Computed values

When Cr diffusion along the coincidence interface of Cu(111) with β-Si$_3$N$_4$(0001) (matched at 9:1 surface cells, rotated by 0°, Si3N4 strained by -0.3% and -0.3%) is calculated with RPBE (remark: the same calculation in r2SCAN missed its lab check; an idealized interface), the energy of the substitutional Cr above the most stable state of Cr there is 0.00 eV, the energy of the pair of substitutional Cr and a vacancy on Cu sites above the most stable state of Cr there is 0.51 eV and the energy of the Cr interstitial or interstitialcy above the most stable state of Cr there is 0.27 eV.